Calculated properties

InSc2N3 [P4/nmm, tetragonal] by HSE06 → calculated largest spacing between adjacent energy levels near the Fermi level 1.260 eV, calculated electronic gap between occupied and empty levels 1.260 eV
CaBiSbO6 [P312] by HSE06 → enthalpy of formation -1.65 eV atom⁻¹
Ni2AgAl3 [P3m1] by SCAN → electronic DOS in a window of about ±0.4 eV centered on the Fermi energy 0.465 states/eV per atom
Fe2V6Zr [C2/m, monoclinic] by MS-B86bl → calculated energy band gap 0.00 eV
CuHfP2 [P4/nmm], Co substituting for Cu, 1 in 8 by PBEsol → energy of substitution -0.84 eV
ordered AtBr0.5Cl2.5 [Cm, monoclinic] by SCAN+rVV10 → hole effective mass (harmonic mean over directions) 1.143 m_0, ΔH_mix relative to AtCl3 (Cmc21) and AtBr3 (Cmc21) 5.442 meV atom⁻¹
AlGa4N2P3 [R3m, rhombohedral], (11-20) face, slab thickness = 5.4 Å by PET-OMAD-S (machine-learned potential) → specific surface energy 0.77 J/m²
Ga5AlN5As [Cm], O substituting for N (site 3 of 5), 1 in 15 by r²SCAN → a-axis length 12.30 Å, b-axis length 3.324 Å, c 7.919 Å, mean distance between the dopant and its 4 nearest neighbours 2.053 Å, relative change in mean atomic volume 1.153 %
VZrSb [I4/mmm, tetragonal], (100) face, slab thickness = 8.0 Å by r2SCAN+D3(BJ)-ATM → E_vac − EF 4.20 eV
InCl3, In-site Ti (TiIn) in a sheet, 1/8 substitution by r²SCAN → total spin moment per cell 1 Bohr magnetons, largest single-site spin moment (m_max) 0.874 Bohr magnetons
ordered Sb2Se1.5Te1.5 [Immm, orthorhombic] by BLYP (remark: doubtful: it includes the strain energy of another functional's geometry) → enthalpy of formation 0.08 eV atom⁻¹
YRuGa [P-6m2], neutral Y vacancy, 36-atom cell by HISS → electronic DOS in a window of about ±0.4 eV centered on the Fermi energy 0.461 states/eV per atom